[r²SCAN+rVV10] Ag2MnAlSe4 (I-4): root-mean-square displacement of Ag along one axis at 298 K = 0.184 Å, root-mean-square displacement of Mn along one axis at 298 K = 0.141 Å, root-mean-square displacement of Al along one axis at 298 K = 0.135 Å, root-mean-square displacement of Se along one axis at 298 K = 0.144 Å
[r²SCAN] half-Heusler TiPtGe: vibrational Helmholtz free energy at 50 K = 35 meV per atom, vibrational Helmholtz free energy at 100 K = 32 meV per atom, vibrational Helmholtz free energy at 200 K = 16 meV per atom, vibrational Helmholtz free energy at 298 K = -11 meV per atom, vibrational Helmholtz free energy at 600 K = -134 meV per atom, vibrational Helmholtz free energy at 1000 K = -358 meV per atom
[r²SCAN with spin–orbit coupling] LuScO3 (P63/mmc), holes: Seebeck coefficient at 600 K and a carrier concentration of 1e+18 cm⁻³ = 742 μV K⁻¹, Seebeck coefficient at 600 K and a carrier concentration of 1e+19 cm⁻³ = 545 μV K⁻¹, Seebeck coefficient at 600 K and a carrier concentration of 1e+20 cm⁻³ = 352 μV K⁻¹, Seebeck coefficient at 600 K and a carrier concentration of 1e+21 cm⁻³ = 185 μV K⁻¹
[HSE06 with spin–orbit coupling] SrPdPt2O6 (Cmmm): undoped electrical conductivity over relaxation time at 900 K = 0.00038 ×10¹⁸ per Ω m s
[r²SCAN with spin–orbit coupling] ordered Mg0.5Cd0.5Te (Pmc2_1), holes in the valence band: Seebeck coefficient at 600 K and a carrier concentration of 1e+18 cm⁻³ = 610 μV K⁻¹, Seebeck coefficient at 600 K and a carrier concentration of 1e+19 cm⁻³ = 413 μV K⁻¹, Seebeck coefficient at 600 K and a carrier concentration of 1e+20 cm⁻³ = 223 μV K⁻¹, Seebeck coefficient at 600 K and a carrier concentration of 1e+21 cm⁻³ = 73 μV K⁻¹
[r²SCAN with spin–orbit coupling] CsAsF6 (R-3), electron carriers: Seebeck coefficient at 600 K and a carrier concentration of 1e+18 cm⁻³ = -569 μV K⁻¹, Seebeck coefficient at 600 K and a carrier concentration of 1e+19 cm⁻³ = -372 μV K⁻¹, Seebeck coefficient at 600 K and a carrier concentration of 1e+20 cm⁻³ = -185 μV K⁻¹, Seebeck coefficient at 600 K and a carrier concentration of 1e+21 cm⁻³ = -53 μV K⁻¹
[r²SCAN] Ag2GaBS4 (I-4): hole Fröhlich polaron binding energy = 32 meV, electron polaron binding energy (Fröhlich model) = 15 meV
[r²SCAN] Ca3MoO6 (R-3): hole Fröhlich polaron binding energy = 516 meV, electron polaron binding energy (Fröhlich model) = 292 meV